First-principles data

RPBE//rev-vdW-DF2 gives the reaction Mo(acac)3* → Mo(CH3C(O)CC(CH3)O)(acac)2* + H* on Mo(110) precovered with 3.4 C2H5 per nm² (1.75 nm² cell, acac: acetylacetonate) an energy of the transition state relative to the gas-phase reactant of 2.32 eV and an energy of the transition state less that on the clean surface, both relative to the gas of 3.68 eV.
RPBE//rev-vdW-DF2 predicts that the dissociation of adsorbed NH3 into adsorbed NH2 and H on PF3-precovered Ru(0001) (2.9 PF3 per nm²) (surface cell area 1.02 nm²) (remark: any barrier to entering the layer is left out) has an energy of the transition state relative to the gas-phase reactant of 0.63 eV.
rev-vdW-DF2 predicts that the reaction Ir(MeCp)(cod)* → Ir(cyclo[C(CH2)CHCHCHCH])(cod)* + H* on Ir(111) precovered with 7.4 O per nm² (1.61 nm² cell, cod: 1,5-cyclooctadiene) (remark: this method missed its lab check on clean surfaces' barriers; any barrier to entering the layer is left out) has an energy of the transition state relative to the gas-phase reactant of -0.24 eV.
RPBE//rev-vdW-DF2 predicts that the reaction RhCl(CO)2* → Rh(CO)2* + Cl* on Rh(111) precovered with 11.9 Al per nm² (1.01 nm² cell) (remark: the search may have missed a lower arrangement of the layer) has an energy of the transition state relative to the gas-phase reactant of -3.05 eV and an energy of the transition state less that on the clean surface, both relative to the gas of -1.32 eV.
RPBE//rev-vdW-DF2 gives the reaction Si2Cl6* → SiCl2SiCl3* + Cl* on Si-terminated C54-TiSi2(111) precovered with 3.3 (Cp) per nm² (surface cell area 1.82 nm²) (remark: the barrier may be too high, as the path starts above the reactants' lowest state; the barrier may be too low, as DFT didn't follow the whole path) an energy of the transition state relative to the gas-phase reactant of 2.58 eV.